Calculated properties

rhombohedral WZrLi2O6 (R3, #146); DFT-PBE; cell length a 5.223 Å; c-axis length 14.03 Å; crystallographic density D_x 5.784 g/cm^3; average nearest-neighbor distance 1.969 Å; shortest center-to-vertex distance in the Li coordination polyhedron 2.019 Å; distance from lithium to the furthest atom in its first coordination sphere 2.258 Å
orthorhombic Mg3Cd3S5Se (Pmm2, #25); DFT-PBEsol; lowest zone-center optical phonon frequency (negative if imaginary) 48.97 cm⁻¹
trigonal ReNb3S4Se4 (P3m1, #156), (0001) biaxial strain, ε_∥ = +2%, ε_⊥ = 0; PBE+D3(BJ); average DOS within approximately ±0.4 eV of the Fermi level 0.661 states/eV per atom; strain energy E_s 9.377 meV atom⁻¹; mean in-plane stress σ_∥ (positive = tensile) 4.054 GPa
HfSnVTe6 (P3m1); optB88-vdW (remark: doubtful: it includes the strain energy of another functional's geometry); formation energy per atom -0.35 eV per atom
tetragonal SnTiPb2O6 (P4/mmm, #123); DFT-PBEsol (remark: without LO-TO splitting); highest Γ-point phonon frequency 774 cm⁻¹
cubic Mn2CaSe4 (Fd-3m, #227); MACE-MPA-0 (machine-learned potential) (remark: without LO-TO splitting); highest Γ-point phonon frequency 242 cm⁻¹
hexagonal CuSrP (P6_3/mmc, #194); DFT (r2SCAN); lowest zone-center optical phonon frequency (negative if imaginary) 97.42 cm⁻¹
orthorhombic Ti3WSi2Ge2 (Pmm2, #25); DFT-PBEsol; average DOS within approximately ±0.2 eV of the Fermi level 0.499 states/eV per atom